First-principles data

Task: estimate the HSE06@PBE result for TaSbO5 [I4mm, tetragonal].
Answer: theoretical band gap Eg 3.92 eV